Computed values

formula  symmetry  case  functional  ⁶⁹Ga quadrupole coupling constant [MHz]  quadrupole asymmetry parameter  spin-up minus spin-down electron count in the atom's Voronoi cell [electrons]  s contribution to the site's PAW-sphere spin magnetisation [electrons]  integrated p spin density inside the atomic PAW sphere [electrons]  atomic d spin population ρd (PAW sphere) [electrons]
wurtzite GaN  P63mc  Ta on Ga's site, charge +1, spin 1/2, about Cs symmetry, nucleus: Ga with 4 N at 1.94 to 1.98 Å, 3.31 Å from the atom with the most spin  HSE  8.32  0.07  0.017  0.007  0.008  0.002